First-principles data

* monoclinic K3VO3S [P21/m, #11], mobile electrons: r2SCAN + spin-orbit coupling (remark: The electrons are so heavy that they may hop rather than move in bands, which the calculation assumes) thermopower S with 1e+18 carriers/cm³ at 900 K -833 μV K⁻¹, thermopower S with 1e+19 carriers/cm³ at 900 K -635 μV K⁻¹, thermopower S with 1e+20 carriers/cm³ at 900 K -436 μV K⁻¹, thermopower S with 1e+21 carriers/cm³ at 900 K -237 μV K⁻¹
* W2MoSe4S2 [P3m1], electrons: r2SCAN + spin-orbit coupling (remark: The undoped crystal's own electrons and holes change the coefficient by 10 μV/K or more up to 10¹⁸ per cm³ at 600 K and up to 10¹⁹ at 900 K, and the second set's often at heavier doping and lower temperature too. Those values hang on the gap, and on giving electrons and holes the same relaxation time. r2SCAN usually makes a gap too narrow. HSE06 gives these bands a gap of 0.84 eV) thermopower S with 1e+18 carriers/cm³ at 900 K -234 μV K⁻¹, thermopower S with 1e+19 carriers/cm³ at 900 K -354 μV K⁻¹, thermopower S with 1e+20 carriers/cm³ at 900 K -182 μV K⁻¹, thermopower S with 1e+21 carriers/cm³ at 900 K -86 μV K⁻¹
* Na2ZnGe2S6 [Cc], electrons: r2SCAN + spin-orbit coupling thermopower S with 1e+18 carriers/cm³ at 900 K -656 μV K⁻¹, thermopower S with 1e+19 carriers/cm³ at 900 K -458 μV K⁻¹, thermopower S with 1e+20 carriers/cm³ at 900 K -260 μV K⁻¹, thermopower S with 1e+21 carriers/cm³ at 900 K -75 μV K⁻¹
* monoclinic CsSbS2 [P21/c, #14], p-type conduction: HSE06 + spin-orbit coupling thermopower S with 1e+18 carriers/cm³ at 900 K 790 μV K⁻¹, thermopower S with 1e+19 carriers/cm³ at 900 K 592 μV K⁻¹, thermopower S with 1e+20 carriers/cm³ at 900 K 393 μV K⁻¹, thermopower S with 1e+21 carriers/cm³ at 900 K 191 μV K⁻¹
* monoclinic Mg5CdS6 (magnesium cadmium sulfide) [C2/m, #12], mobile electrons: HSE06 + spin-orbit coupling thermopower S with 1e+18 carriers/cm³ at 900 K -596 μV K⁻¹, thermopower S with 1e+19 carriers/cm³ at 900 K -399 μV K⁻¹, thermopower S with 1e+20 carriers/cm³ at 900 K -209 μV K⁻¹, thermopower S with 1e+21 carriers/cm³ at 900 K -63 μV K⁻¹
* Ba3V2S8 [R-3m], electrons: r2SCAN + spin-orbit coupling (remark: The undoped crystal's own electrons and holes change the coefficient by 10 μV/K or more up to 10¹⁸ per cm³ at 900 K, and the second set's often at heavier doping and lower temperature too. Those values hang on the gap, and on giving electrons and holes the same relaxation time. r2SCAN usually makes a gap too narrow. HSE06 gives these bands a gap of 2.12 eV) thermopower S with 1e+18 carriers/cm³ at 900 K -748 μV K⁻¹, thermopower S with 1e+19 carriers/cm³ at 900 K -577 μV K⁻¹, thermopower S with 1e+20 carriers/cm³ at 900 K -378 μV K⁻¹, thermopower S with 1e+21 carriers/cm³ at 900 K -180 μV K⁻¹
* orthorhombic SrSn2O3 (strontium tin oxide) [Pcca, #54], mobile electrons: r2SCAN + spin-orbit coupling thermopower S with 1e+18 carriers/cm³ at 900 K -698 μV K⁻¹, thermopower S with 1e+19 carriers/cm³ at 900 K -499 μV K⁻¹, thermopower S with 1e+20 carriers/cm³ at 900 K -302 μV K⁻¹, thermopower S with 1e+21 carriers/cm³ at 900 K -114 μV K⁻¹
* monoclinic Sb2S3 [C2/m, #12], p-type conduction: r2SCAN + spin-orbit coupling (remark: The undoped crystal's own electrons and holes change the coefficient by 10 μV/K or more up to 10¹⁸ per cm³ at 900 K, and the second set's often at heavier doping and lower temperature too. Those values hang on the gap, and on giving electrons and holes the same relaxation time. r2SCAN usually makes a gap too narrow. HSE06 gives these bands a gap of 1.55 eV) thermopower S with 1e+18 carriers/cm³ at 900 K 685 μV K⁻¹, thermopower S with 1e+19 carriers/cm³ at 900 K 504 μV K⁻¹, thermopower S with 1e+20 carriers/cm³ at 900 K 310 μV K⁻¹, thermopower S with 1e+21 carriers/cm³ at 900 K 137 μV K⁻¹
* triclinic KLi3PbO4 (potassium lithium lead oxide) [P-1, #2], mobile electrons: HSE06 + spin-orbit coupling thermopower S with 1e+18 carriers/cm³ at 900 K -556 μV K⁻¹, thermopower S with 1e+19 carriers/cm³ at 900 K -360 μV K⁻¹, thermopower S with 1e+20 carriers/cm³ at 900 K -175 μV K⁻¹
* rhombohedral CdS (cadmium sulfide) [R3m, #160], mobile electrons: r2SCAN + spin-orbit coupling thermopower S with 1e+18 carriers/cm³ at 900 K -410 μV K⁻¹, thermopower S with 1e+19 carriers/cm³ at 900 K -221 μV K⁻¹, thermopower S with 1e+20 carriers/cm³ at 900 K -78 μV K⁻¹
* tetragonal AlPO4 [I-4, #82], p-type conduction: r2SCAN + spin-orbit coupling (remark: The holes are so heavy that they may hop rather than move in bands, which the calculation assumes) thermopower S with 1e+18 carriers/cm³ at 900 K 904 μV K⁻¹, thermopower S with 1e+19 carriers/cm³ at 900 K 706 μV K⁻¹, thermopower S with 1e+20 carriers/cm³ at 900 K 507 μV K⁻¹, thermopower S with 1e+21 carriers/cm³ at 900 K 310 μV K⁻¹
* CrVO4-type InPO4, p-type conduction: HSE06 + spin-orbit coupling thermopower S with 1e+18 carriers/cm³ at 900 K 732 μV K⁻¹, thermopower S with 1e+19 carriers/cm³ at 900 K 534 μV K⁻¹, thermopower S with 1e+20 carriers/cm³ at 900 K 340 μV K⁻¹, thermopower S with 1e+21 carriers/cm³ at 900 K 174 μV K⁻¹